Computed values

formula  symmetry  case  method  thermopower at 900 K for a doping level of 1e+18 cm⁻³ [μV/K]  thermopower at 900 K for a doping level of 1e+19 cm⁻³ [μV/K]  thermopower at 900 K for a doping level of 1e+20 cm⁻³ [μV/K]  thermopower at 900 K for a doping level of 1e+21 cm⁻³ [μV/K]
cristobalite-type PON  I212121, No. 24  negative charge carriers (e⁻)  HSE06+SOC  -696  -499  -306  -139